{"formula": "A-type La2O3", "case": "substitutional iron impurity at the lanthanum site, μ_tot(q = +2) = 7 μB, μ_tot(q = +1) = 6 μB", "xc": "HSE", "remark": "one vibration describes it poorly; such values missed their lab check", "effective phonon energy (charge +2, along the +2/+1 configuration coordinate) [meV]": 16, "Huang Rhys factor (charge +1, from the geometry of charge +2)": 55, "effective phonon energy (charge +1, along the +2/+1 configuration coordinate) [meV]": 19}
{"formula": "Si", "case": "pair made of a zinc substitutional and a fluorine interstitial, μ_tot(q = +1) = 2 μB, μ_tot(q = 0) = 1 μB", "xc": "DD-r2SCAN", "remark": "the spin is unsure; such values missed their lab check", "effective phonon energy (charge +1, along the +1/0 configuration coordinate) [meV]": 13, "relaxation energy (charge 0, from the geometry of charge +1) [eV]": 0.17, "Huang Rhys factor (charge 0, from the geometry of charge +1)": 11, "effective phonon energy (charge 0, along the +1/0 configuration coordinate) [meV]": 15}
{"formula": "orthorhombic Si2N2O", "sg": "Cmc2_1", "case": "substitutional cobalt impurity at the silicon site, μ_tot(q = +1) = 6 μB, μ_tot(q = 0) = 5 μB", "xc": "HSE", "remark": "such values missed their lab check", "effective phonon energy (charge +1, along the +1/0 configuration coordinate) [meV]": 38, "relaxation energy (charge 0, from the geometry of charge +1) [eV]": 0.78, "Huang Rhys factor (charge 0, from the geometry of charge +1)": 14, "effective phonon energy (charge 0, along the +1/0 configuration coordinate) [meV]": 45, "emission width at 0 K (electron capture at charge +1) [eV]": 0.56}
{"formula": "GaN", "case": "pair made of a substitutional scandium impurity at the gallium site and a fluorine interstitial, μ_tot(q = 0) = 1 μB, μ_tot(q = -1) = 0 μB", "xc": "r²SCAN", "remark": "one charge is never the lowest (negative U); such values missed their lab check", "effective phonon energy (charge 0, along the 0/-1 configuration coordinate) [meV]": 19, "relaxation energy (charge -1, from the geometry of charge 0) [eV]": 1.88, "Huang Rhys factor (charge -1, from the geometry of charge 0)": 45, "effective phonon energy (charge -1, along the 0/-1 configuration coordinate) [meV]": 40}
{"formula": "alpha-CaF2", "case": "substitutional oxygen impurity at the fluorine site, μ_tot(q = +2) = 1 μB, μ_tot(q = +1) = 0 μB", "xc": "HSE", "remark": "such values missed their lab check", "effective phonon energy (charge +2, along the +2/+1 configuration coordinate) [meV]": 30, "relaxation energy (charge +1, from the geometry of charge +2) [eV]": 2.58, "Huang Rhys factor (charge +1, from the geometry of charge +2)": 77, "effective phonon energy (charge +1, along the +2/+1 configuration coordinate) [meV]": 30, "emission width at 0 K (electron capture at charge +2) [eV]": 0.77}
{"formula": "monoclinic ZrO2", "case": "substitutional copper impurity at the zirconium site, μ_tot(q = +2) = 3 μB, μ_tot(q = +1) = 2 μB", "xc": "DD-r2SCAN", "remark": "the same atoms are lower as another defect; the spin is unsure; such values missed their lab check", "effective phonon energy (charge +2, along the +2/+1 configuration coordinate) [meV]": 33, "relaxation energy (charge +1, from the geometry of charge +2) [eV]": 1.34, "Huang Rhys factor (charge +1, from the geometry of charge +2)": 32, "effective phonon energy (charge +1, along the +2/+1 configuration coordinate) [meV]": 37, "emission width at 0 K (electron capture at charge +2) [eV]": 0.58}
{"formula": "beta-Si3N4", "sg": "P6_3/m", "case": "pair made of a substitutional aluminum impurity at the silicon site and a nitrogen-site vacancy, 3-fold Si-coordinated N site, mean distance 1.73 Å, total magnetic moment 1 μB for q = +1 and 0 μB for q = 0", "xc": "r²SCAN", "remark": "one charge is never the lowest (negative U); one charge would lose its carrier to a band; such values missed their lab check", "effective phonon energy (charge +1, along the +1/0 configuration coordinate) [meV]": 31, "relaxation energy (charge 0, from the geometry of charge +1) [eV]": 1.56, "Huang Rhys factor (charge 0, from the geometry of charge +1)": 34, "effective phonon energy (charge 0, along the +1/0 configuration coordinate) [meV]": 42, "emission width at 0 K (electron capture at charge +1) [eV]": 0.65}
{"formula": "tetragonal ZrSiO4", "sg": "I4_1/amd", "case": "substitutional nitrogen impurity at the oxygen site, μ_tot(q = +4) = 1 μB, μ_tot(q = +3) = 2 μB", "xc": "r²SCAN", "remark": "it has rearranged away from the named sites; the same atoms are lower as another defect; one charge is never the lowest (negative U); one vibration describes it poorly; such values missed their lab check", "effective phonon energy (charge +4, along the +4/+3 configuration coordinate) [meV]": 66, "Huang Rhys factor (charge +3, from the geometry of charge +4)": 3.8, "effective phonon energy (charge +3, along the +4/+3 configuration coordinate) [meV]": 57, "emission width at 0 K (electron capture at charge +4) [eV]": 0.41}
{"formula": "β-Ga2O3", "sg": "C2/m", "case": "Br on O's site, on the O site with 3 Ga neighbours at a mean 1.91 Å, net spin 0 μB at charge +3 and 1 μB at charge +2", "xc": "HISS", "remark": "one charge is never the lowest (negative U); one vibration describes it poorly; such values missed their lab check", "effective phonon energy (charge +3, along the +3/+2 configuration coordinate) [meV]": 48, "Huang Rhys factor (charge +2, from the geometry of charge +3)": 120, "effective phonon energy (charge +2, along the +3/+2 configuration coordinate) [meV]": 23, "emission width at 0 K (electron capture at charge +3) [eV]": 0.73}
{"formula": "anatase TiO2", "sg": "I41/amd", "case": "Zn on Ti's site, net spin 1 μB at charge +1 and 0 μB at charge 0", "xc": "DD-r2SCAN", "remark": "the same atoms are lower as another defect; such values missed their lab check", "effective phonon energy (charge +1, along the +1/0 configuration coordinate) [meV]": 38, "relaxation energy (charge 0, from the geometry of charge +1) [eV]": 1.53, "Huang Rhys factor (charge 0, from the geometry of charge +1)": 32, "effective phonon energy (charge 0, along the +1/0 configuration coordinate) [meV]": 43, "emission width at 0 K (electron capture at charge +1) [eV]": 0.62}
{"formula": "c-BN", "case": "substitutional magnesium impurity at the boron site, μ_tot(q = +1) = 2 μB, μ_tot(q = 0) = 1 μB", "xc": "HSE", "remark": "such values missed their lab check", "effective phonon energy (charge +1, along the +1/0 configuration coordinate) [meV]": 79, "relaxation energy (charge 0, from the geometry of charge +1) [eV]": 0.35, "Huang Rhys factor (charge 0, from the geometry of charge +1)": 2.8, "effective phonon energy (charge 0, along the +1/0 configuration coordinate) [meV]": 107}
{"formula": "ferroelectric orthorhombic HfO2", "case": "substitutional indium impurity at the hafnium site, μ_tot(q = +1) = 2 μB, μ_tot(q = 0) = 1 μB", "xc": "HSE", "remark": "the same atoms are lower as another defect; such values missed their lab check", "effective phonon energy (charge +1, along the +1/0 configuration coordinate) [meV]": 26, "relaxation energy (charge 0, from the geometry of charge +1) [eV]": 1.31, "Huang Rhys factor (charge 0, from the geometry of charge +1)": 38, "effective phonon energy (charge 0, along the +1/0 configuration coordinate) [meV]": 30, "emission width at 0 K (electron capture at charge +1) [eV]": 0.55}
{"formula": "hafnon (HfSiO4)", "case": "substitutional iron impurity at the hafnium site, μ_tot(q = 0) = 6 μB, μ_tot(q = -1) = 5 μB", "xc": "HISS", "remark": "the spin is unsure; such values missed their lab check", "effective phonon energy (charge 0, along the 0/-1 configuration coordinate) [meV]": 32, "relaxation energy (charge -1, from the geometry of charge 0) [eV]": 1.61, "Huang Rhys factor (charge -1, from the geometry of charge 0)": 44, "effective phonon energy (charge -1, along the 0/-1 configuration coordinate) [meV]": 32, "emission width at 0 K (electron capture at charge 0) [eV]": 0.61}